In3P2As (P3m1, #156) was studied in PET-OMAD-S (machine-learned potential), where its V/N equals 26.3 Å^3/atom.

Nb3VC2N2 (Cm, #8) was studied in PBEsol, where its N(E) within ~0.2 eV of E_F equals 0.570 states/eV per atom.

Within LDA (VWN), AgCrTe2 (R3m, #160) (biaxial ε_∥ = +1%, (0001) plane) is found to have a magnetic moment per atom of 0.75 μB per atom.

HfTiSi4 (F222) was studied in PBE, where its N(E) within ~0.2 eV of E_F equals 0.347 states/eV per atom.

Within r2SCAN, AgVO3 (Fd-3m, #227) (at the lattice parameters of AgSbO3) is found to have a VRH shear modulus G of 18.42 GPa, a Young's modulus E in the Hill approximation of 51.81 GPa, an elastic stiffness c11 of 108.9 GPa, an elastic stiffness c12 of 83.31 GPa and an elastic stiffness c44 of 23.53 GPa.

Within PBEsol, Ca2AgPb (Amm2, #38) is found to have a N(E) within ~0.2 eV of E_F of 0.466 states/eV per atom and a mean carrier speed at the Fermi energy of 4.371 10⁵ m/s.

Within PET-OMAD-S (machine-learned potential), Cd4Zn2S5Te (P3m1) (at 0.5 GPa) is found to have a V/N of 24.1 Å^3/atom.

Within PBE, ε-Ag3Sn is found to have a N(E) within ~0.2 eV of E_F of 0.294 states/eV per atom.